r²SCAN gives tetragonal Cs₃BeI₅ (space group I4/mcm, tetragonal) a calculated density of 4.12 g cm⁻³, an E_hull (compound itself excluded from the hull) of -2 meV/atom and a cohesive energy Ec of 2.80 eV/atom.
r²SCAN gives tetragonal ZrZnIn₂ (space group P4/mmm, tetragonal) a calculated density of 8.02 g cm⁻³ and a DOS at the Fermi level of 0.239 per eV per atom.
r²SCAN gives KHCl2 (space group I4/mcm) a calculated density of 1.96 g cm⁻³ and an E_hull (compound itself excluded from the hull) of -22 meV/atom.
r2SCAN+rVV10 gives tetragonal AgZn₂InTe₄ (space group I-4, tetragonal) a calculated density of 5.86 g cm⁻³, an E_hull (compound itself excluded from the hull) of 7 meV/atom and a cohesive energy Ec of 2.82 eV/atom.
GGA-PBE predicts that rhombohedral CsRhS₂ (space group R3m, rhombohedral) has a calculated density of 5.45 g cm⁻³, an E_hull (compound itself excluded from the hull) of 22 meV/atom and a cohesive energy Ec of 3.83 eV/atom.
r2SCAN+rVV10 predicts that tetragonal BiF₅ (space group I4/m, tetragonal) has a calculated density of 5.99 g cm⁻³, an E_hull (compound itself excluded from the hull) of -120 meV/atom and a cohesive energy Ec of 3.14 eV/atom. When BiF5 (I4/m) is measured, the density is 5.55 g/cm³ (298 K).
r²SCAN gives tetragonal Li₅Tl₂Sb (space group I4/mmm, tetragonal) a calculated density of 6.09 g cm⁻³, an E_hull (compound itself excluded from the hull) of 98 meV/atom, a cohesive energy Ec of 2.22 eV/atom and a DOS at the Fermi level of 0.27 per eV per atom.
r2SCAN+rVV10 predicts that cubic ordered Rb₀.₅K₀.₅I (space group Fm-3m, cubic) has a calculated density of 3.93 g cm⁻³, an E_hull (compound itself excluded from the hull) of 25 meV/atom and a cohesive energy Ec of 2.84 eV/atom.
GGA-PBEsol predicts that rhombohedral Li₂MgAl₂ (space group R-3m, rhombohedral) has a calculated density of 1.82 g cm⁻³ and a DOS at the Fermi level of 0.28 per eV per atom.
r2SCAN+rVV10 predicts that monoclinic BiS₂ (space group C2/m, monoclinic) has a calculated density of 6.29 g cm⁻³, an E_hull (compound itself excluded from the hull) of 11 meV/atom and a cohesive energy Ec of 3.27 eV/atom.
r²SCAN gives orthorhombic Ca₃Zr₂TiO₉ (space group Pnma, orthorhombic) a calculated density of 4.44 g cm⁻³, an E_hull (compound itself excluded from the hull) of 15 meV/atom and a cohesive energy Ec of 6.72 eV/atom.
r²SCAN gives hexagonal Ca₃Au₃PbAs₂ (space group P-62m, hexagonal) a calculated density of 8.75 g cm⁻³, an E_hull (compound itself excluded from the hull) of 33 meV/atom, a cohesive energy Ec of 3.64 eV/atom and a DOS at the Fermi level of 0.17 per eV per atom.
GGA-PBEsol predicts that SrIr2SiP (space group I4mm) has a calculated density of 10.38 g cm⁻³ and a DOS at the Fermi level of 0.29 per eV per atom.
r²SCAN gives cubic LiTcAl₂ (space group Fm-3m, cubic) a calculated density of 4.77 g cm⁻³, a cohesive energy Ec of 4.03 eV/atom and a DOS at the Fermi level of 0.368 per eV per atom.
r2SCAN+rVV10 predicts that LaAgBi2 (space group P4/nmm) has a calculated density of 9.83 g cm⁻³, an E_hull (compound itself excluded from the hull) of -41 meV/atom, a cohesive energy Ec of 3.82 eV/atom and a DOS at the Fermi level of 0.32 per eV per atom.
r²SCAN predicts that NaBF4 (space group F-43m) has a calculated density of 2.14 g cm⁻³ and a cohesive energy Ec of 4.83 eV/atom. In experiments on NaBF4 (phase not stated), the density is 2.47 g/cm³ (298 K, orthorhombic crystals).
r²SCAN predicts that orthorhombic K₂Te₃ (space group Immm, orthorhombic) has a calculated density of 4.12 g cm⁻³, an E_hull (compound itself excluded from the hull) of 11 meV/atom and a cohesive energy Ec of 2.56 eV/atom.
r2SCAN+U gives NaCo2AuO4 (space group P-3m1) a calculated density of 8.22 g cm⁻³ and an E_hull (compound itself excluded from the hull) of 1 meV/atom.
r²SCAN predicts that hexagonal RbCdF₃ (space group P6₃mc, hexagonal) has a calculated density of 4.34 g cm⁻³ and a cohesive energy Ec of 3.49 eV/atom. In experiments on RbCdF3 (perovskite (cubic), Pm-3m), the density is 4.971 g/cm³ (298 K, X-ray).
r²SCAN predicts that tetragonal TiWSi (space group I4mm, tetragonal) has a calculated density of 9.67 g cm⁻³, a cohesive energy Ec of 6.10 eV/atom and a DOS at the Fermi level of 0.394 per eV per atom.
r2SCAN+rVV10 gives LiScPtSn (space group F-43m) a calculated density of 9.01 g cm⁻³, an E_hull (compound itself excluded from the hull) of -92 meV/atom and a cohesive energy Ec of 4.86 eV/atom.
r²SCAN predicts that orthorhombic Mg₂GeO₄ (space group Imma, orthorhombic) has a calculated density of 4.26 g cm⁻³, an E_hull (compound itself excluded from the hull) of 52 meV/atom and a cohesive energy Ec of 5.18 eV/atom. In the lab, Mg2GeO4 (olivine, Pnma) shows a density of 4.029 g/cm³ (single crystal, 298 K).
r2SCAN+rVV10 gives CsIF2 (space group C2/m) a calculated density of 4.52 g cm⁻³, an E_hull (compound itself excluded from the hull) of 3 meV/atom and a cohesive energy Ec of 3.05 eV/atom.
r²SCAN gives MgRh2Tl (space group Fm-3m) a calculated density of 11.18 g cm⁻³, an E_hull (compound itself excluded from the hull) of -19 meV/atom, a cohesive energy Ec of 3.96 eV/atom and a DOS at the Fermi level of 0.36 per eV per atom.